| formula | symmetry | system | functional | remark | ω_max(Γ) [1/cm] |
|---|---|---|---|---|---|
| Ca2IrInN | P4/mmm, tetragonal | - | DFT-PBEsol | without LO-TO splitting | 798 |
| TaNb2VC4 | P3m1, trigonal | using the TaNb2SiC4 cell parameters | DFT-PBEsol | without LO-TO splitting | 678 |
| V2Ni2PtPd | Pmm2 | -1.5% biaxial strain in the (100) plane, other dimensions held | DFT-PBEsol | without LO-TO splitting | 293 |
| Pt2B | P6_3/mmc, hexagonal | biaxial ε_∥ = +2.25%, (0001) plane | PET-OMat-S (machine-learned potential) | without LO-TO splitting | 424 |
| B2 AuMg | Pm-3m, cubic | - | DFT-PBEsol | without LO-TO splitting | 206 |
| BaMg2Cu2 | I4/mmm, tetragonal | under uniaxial strain of +1.5% in the [001] direction, other dimensions fixed | DFT (r2SCAN) | without LO-TO splitting | 242 |
| ordered Zr2.5Ti0.5Sn | I4/mmm, tetragonal | shear strain of +1.5% between the [001] and [110] directions | DFT (r2SCAN) | without LO-TO splitting | 206 |
| TiAg2 | P4/nmm, tetragonal | - | EAM (force field) | without LO-TO splitting | 257 |